DFT results

crystal, space group, functional, "electrons per atom (filled shells, Pt 5d)", "band centre from the Fermi level (filled shells, Pt 5d) [eV]", "electrons per atom (filled shells, Si 3p)", "band centre from the Fermi level (filled shells, Si 3p) [eV]"
LiCa2Pt4Si3, P-4m2, r2SCAN, 9.1, -4.07, 3.1, -3.96